LDA on r²SCAN+rVV10 geometries gives a shorted FeCAP made of (001)-oriented Pca21 Hf₀.₅Zr₀.₅O₂ and Mo(110) electrodes (8 cation planes thick, ordered alloy, bcc Mo strained to fit the film, abrupt single-domain model, polarization counted from cubic fluorite, with Zn in place of all the outermost cations and 1 O removed for each outermost cation at its top interface, at the bottom electrode) (remark: the same calculation in r2SCAN+rVV10 missed its lab check; includes any change in the interface's bonding) a change in the electron barrier on polarization switching (pointing away from the electrode minus toward it) of 0.26 eV.